Computed values

Calculations on the (210) surface plane of HgCd$_{4}$Te$_{5}$ (mercury cadmium telluride) (I$\bar{4}$) with r2SCAN+rVV10 yield an ionization energy of 5.41 eV.
Calculations on the (121) surface of CaMnO3 (Pnma) with r2SCAN+U yield an ionization energy of 6.64 eV.
With r2SCAN, we obtain for the (101) surface plane of GdB$_{2}$O$_{4}$(OH) (P2$_{1}$) an ionization energy of 6.69 eV.
Calculations on the (100) surface plane of Bi$_{3}$AsTe$_{2}$ (C2/c) with r2SCAN+rVV10 yield an ionization energy of 4.27 eV.
With r2SCAN, we obtain for the (110) surface plane of chalcopyrite CuAlSe$_{2}$ (I$\bar{4}$2d) an ionization energy of 5.48 eV.
Calculations on the (010) surface plane of triclinic RbNbO$_{3}$ with r2SCAN yield an ionization energy of 3.97 eV.
With r2SCAN+rVV10, we obtain for the (111) surface plane of TlAuBr$_{4}$ (thallium gold bromide) (C2/c) an ionization energy of 7.08 eV.
With r2SCAN, we obtain for the (10$\bar{1}$) surface plane of BaBi$_{2}$O$_{4}$ (barium bismuth oxide) (C2/c) an ionization energy of 4.95 eV.